Simulation summary

amorphous SiO2 surface with an OH density of 4.1 nm⁻², reaction BuSH → SBu* + H* (by S-H scission, opening one of the surface's Si-O bonds; BuSH = butanethiol), slab cell with a surface area of 1.45 nm²
functional: ωB97M-V//r²SCAN+rVV10
remark: r2SCAN+rVV10 missed its lab check on barriers; a lower path may exist; one patch of a glass that a learned potential made; the slab has a lower form
reaction barrier from the adsorbed state: 1.76 eV
energy of the transition state with respect to the separated reactants: 0.82 eV

otherwise uncovered Si0.75Ge0.25(001)-2×1, commensurate with the silicon lattice at −1.0% strain, reaction Cl* + H* → HCl(g) (recombinative desorption) at neighbouring atoms of two dimers in one row (Si-Cl and Ge-H), lateral cell area of 2.36 nm²
functional: HSE06-D3(BJ)//r²SCAN+rVV10
remark: r2SCAN+rVV10 missed its lab check on barriers; no saddle was found; one random arrangement of the alloy
energy barrier: 2.10 eV

clean (10-10) surface of ruthenium, reaction MoO2Cl2 → MoOCl2* + O*, slab cell with a surface area of 0.92 nm²
functional: rev-vdW-DF2//r²SCAN+rVV10
remark: r2SCAN+rVV10 missed its lab check on barriers; a higher saddle may lie on the way; its electronic state is in doubt; r2SCAN+rVV10's magnetism here may be an artefact
reaction barrier from the adsorbed state: 0.67 eV
energy of the transition state with respect to the separated reactants: -3.76 eV

TiN(111), with a full layer of O in the places of the next N, and H on one O in three, reaction OH* + H2 → H* + H2O, 0.93 nm² cell
functional: r²SCAN+rVV10
remark: this method missed its lab check on barriers
reaction barrier from the adsorbed state: 2.64 eV
energy of the transition state with respect to the separated reactants: 2.56 eV

H-terminated Si(001)-(2×1) with nonrebonded SB steps, reaction SiH4(g) + H* → SiH3* + H2(g) (exchange with a surface group; the molecule's Si atom gives one of its own H atoms to the leaving group, and takes the surface's) at a surface Si atom at a step's edge, lateral cell area of 4.73 nm²
functional: r²SCAN+rVV10
remark: not checked against measurements; a lower path may exist
energy barrier measured from the adsorbed state: 2.33 eV
ETS − E(separated reactants): 2.15 eV
backward barrier from the adsorbed products: 2.19 eV
energetic span δE, max(Ej − Ei) with state j after state i, desorption included: 2.33 eV

a-HfO2 surface, no adsorbates, ligand transfer O* + CCl4 → O-CCl3* + Cl*, which hands Cl to a top Hf atom (originally bonded to 5 O), A = 1.19 nm² per surface cell
functional: r²SCAN+rVV10
remark: not checked against measurements; a lower path may exist; one patch of a glass that a learned potential made
energy barrier from the adsorbed state: 0.64 eV
ETS − E_separated reactants: -0.27 eV
Eb,rev: 1.82 eV
overall barrier (largest rise from any state to a later one): 0.64 eV

amorphous Si3N4 surface with 4.3 F atoms and 4.3 NH groups per nm², reaction N-H* + Ru(tmm)(CO)3 → N-Ru(CO)3(tmm·H)* (Ru(tmm)(CO)3 = tricarbonyl(trimethylenemethane)ruthenium), slab cell with a surface area of 1.16 nm²
functional: optB88-vdW//r²SCAN+rVV10
remark: r2SCAN+rVV10 missed its lab check on barriers; its edge-sharing tetrahedra may be unusually reactive; one patch of a glass that a learned potential made; the saddle may be that of another motion; the slab has a lower form
reaction barrier from the adsorbed state: 1.39 eV
energy of the transition state with respect to the separated reactants: 0.57 eV

bare Si(001)-2×1 surface, reaction SiH2Cl2(g) → SiHCl2* + H* (dissociative adsorption; SiHCl2 goes to the Ge atom and H to the Si atom) at neighbouring atoms of two dimers in one row (bare Si and bare Ge), lateral cell area of 2.36 nm²
functional: rev-vdW-DF2//r²SCAN+rVV10
remark: r2SCAN+rVV10 missed its lab check on barriers; the path was followed in a higher electronic state
energy barrier measured from the adsorbed state: 0.41 eV
ETS − E(separated reactants): -0.03 eV
energy barrier of the reverse step: 1.50 eV
overall energy barrier (largest rise from any state to a later one): 0.41 eV

clean (110) surface of molybdenum, reaction AlEt3 → AlEt2* + Et* (AlEt3 = triethylaluminium), slab cell with a surface area of 1.12 nm²
functional: RPBE//r²SCAN+rVV10
remark: r2SCAN+rVV10 missed its lab check on barriers
reaction barrier from the adsorbed state: 0.13 eV
energy of the transition state with respect to the separated reactants: -0.32 eV

(0001)-oriented α-Al2O3 with a hydroxylated surface, 15.3 bridge-bonded OH per nm², reaction O-AlMe(OiPr)* → O-AlHMe* + Me2C=O (β-hydride elimination; following O-H* + AlMe2(OiPr) → O-AlMe(OiPr)* + CH4; the grafted Al is bonded to one O and one OH of the surface), lateral cell area of 1.37 nm²
functional: HSE06-D3(BJ)//r²SCAN+rVV10
remark: not checked against measurements; a lower path may exist
energy barrier: 2.42 eV
backward barrier from the adsorbed products: 0.55 eV
energetic span δE, max(Ej − Ei) with state j after state i, desorption included: 2.54 eV

clean SrO-terminated (001) surface of tetragonal SrTiO3, etch step *Sr + *OH + HCl(g) → *Sr-Cl + H2O(g) (HCl turning OH into H2O, with its Cl going to Sr; once the site has reacted with 1 HCl), A = 1.21 nm² per surface cell
functional: RPBE//r²SCAN+rVV10
remark: not checked against measurements; a barrierless path may exist; a higher saddle may lie on the way; the saddle covers only a later part of the step
energy barrier from the adsorbed state: 0.38 eV
ETS − E_separated reactants: -0.12 eV
highest overall barrier between any state and a later state, with the desorption step counted: 0.59 eV

amorphous Si2N2O slab bearing NH2 (1.7 nm⁻²), OH (3.4 nm⁻²) and NH (3.4 nm⁻²), reaction OH* + BuSH → SBu* + H2O (BuSH = butanethiol), slab cell with a surface area of 1.18 nm²
functional: optB88-vdW//r²SCAN+rVV10
remark: r2SCAN+rVV10 missed its lab check on barriers; its edge-sharing tetrahedra may be unusually reactive; one patch of a glass that a learned potential made; the slab has a lower form
reaction barrier from the adsorbed state: 1.51 eV
energy of the transition state with respect to the separated reactants: 0.66 eV

bare Cu(111), reaction Et2S2 → C2H5S* + C2H5S* (Et2S2 = diethyl disulfide), 0.88 nm² cell
functional: optB88-vdW//r²SCAN+rVV10
remark: r2SCAN+rVV10 missed its lab check on barriers; crowded by its periodic images
reaction barrier from the adsorbed state: 0.19 eV
energy of the transition state with respect to the separated reactants: -1.01 eV

Ge(001)-(2×1) with all other surface sites capped by Cl, reaction GaCl3(g) → GaCl2* + Cl* (dissociative adsorption) at the two atoms of one dimer (bare Ge and bare Ge), lateral cell area of 2.56 nm²
functional: rev-vdW-DF2//r²SCAN+rVV10
remark: r2SCAN+rVV10 missed its lab check on barriers; a higher saddle may lie on the way; a lower path may exist; the saddle covers only a later part of the step
forward barrier from the beginning of the reaction path: 0.02 eV
ETS − E(separated reactants): -1.28 eV
energy barrier of the reverse step: 0.09 eV

clean GaAs(111)B-(2×2) surface, reaction Ga(CH3)3(g) → Ga(CH3)2* + CH3* (dissociative adsorption) at two atoms of one trimer (bare As and bare As), lateral cell area of 1.66 nm²
functional: RPBE//r²SCAN+rVV10
remark: r2SCAN+rVV10 missed its lab check on barriers
energy barrier measured from the adsorbed state: 1.23 eV
ETS − E(separated reactants): 1.50 eV
overall energy barrier (largest rise from any state to a later one): 1.50 eV

adsorbate-free AlN(10-10), reaction SiH4(g) → SiH3* + H* (dissociative adsorption; SiH3 goes to the N atom and H to the Al atom) at two bonded surface atoms (bare Al and bare N), lateral cell area of 1.23 nm²
functional: r²SCAN+rVV10
remark: this method missed its lab check on barriers
energy barrier measured from the adsorbed state: 0.03 eV
ETS − E(separated reactants): -0.51 eV
energy barrier of the reverse step: 2.08 eV

clean Si0.25Ge0.75(001) 2x1, reaction SiH3CH3(g) → SiH2CH3* + H* (dissociative adsorption) at the two atoms of one dimer (bare Si and bare Si), lateral cell area of 2.51 nm²
functional: HSE06-D3(BJ)//r²SCAN+rVV10
remark: r2SCAN+rVV10 missed its lab check on barriers; one random arrangement of the alloy
energy barrier measured from the adsorbed state: 0.33 eV
ETS − E(separated reactants): -0.32 eV
energy barrier of the reverse step: 2.02 eV
overall energy barrier (largest rise from any state to a later one): 0.33 eV

amorphous InGaZnO4 surface with an OH density of 6.9 nm⁻², reaction O-H* + O-MoF5* → (O)2MoF4* + HF (later ligand exchange; following O-H* + MoF6 → O-MoF5* + HF; the grafted Mo is bonded to one O and one OH of the surface), lateral cell area of 1.16 nm²
functional: HSE06-D3(BJ)//r²SCAN+rVV10
remark: r2SCAN+rVV10 missed its lab check on barriers; one patch of a glass that a learned potential made
energy barrier: 0.97 eV
backward barrier from the adsorbed products: 0.53 eV
energetic span δE, max(Ej − Ei) with state j after state i, desorption included: 0.97 eV

hydroxylated m-ZrO2(-111) (4.5 bridging OH nm⁻²), reaction O-H* + O-Hf(NMe2)3* → (O)2Hf(NMe2)2* + HNMe2 (later ligand exchange; following O-H* + Hf(NMe2)4 → O-Hf(NMe2)3* + HNMe2; the grafted Hf is bonded to two O of the surface), lateral cell area of 1.33 nm²
functional: RPBE//r²SCAN+rVV10
remark: r2SCAN+rVV10 missed its lab check on barriers; may be largely strain
energy barrier: 0.86 eV
backward barrier from the adsorbed products: 1.05 eV

Cu2O(100) with a bridging OH density of 5.6 nm⁻², as a model of the native oxide on Cu, reaction O-H* + Ru(acac)2(CO)2 → O-Ru(acac)(CO)2* + Hacac (Ru(acac)2(CO)2 = bis(acetylacetonato)dicarbonylruthenium), slab cell with a surface area of 1.43 nm²
functional: rev-vdW-DF2//r²SCAN+rVV10
remark: r2SCAN+rVV10 missed its lab check on barriers; a higher saddle may lie on the way; an unconfirmed saddle
reaction barrier from the adsorbed state: 1.23 eV
energy of the transition state with respect to the separated reactants: 0.37 eV